According to r²SCAN ΔSCF on r²SCAN+rVV10 geometries, a surface O atom (bonded to H and In, and to Ga of the adsorbate; 0.8 Å above the adsorbate-free surface's top heavy atom) beside the adsorbed product of the step O-H* + GaEt3 → O-GaEt2* + C2H6 on hydroxylated cubic bixbyite In<sub>2</sub>O<sub>3</sub>(111) (3.4 bridging OH/nm²) (coverage = 0.56/nm2) (remark: its lab check passed, but had no case like this; the product may have lower forms) has an O 1s binding energy (referenced to the vacuum level of the adsorbate-free surface, calibrated to one measured line) of 535.79 eV, an oxygen 1s core-electron binding energy shift (ΔCEBE) from the same level in the substrate of 1.92 eV, an O 1s XPS shift due to initial-state effects, measured from the substrate's own peak of 0.59 eV and a final-state relaxation term in BE(O 1s) − BE(substrate O 1s) of 1.33 eV.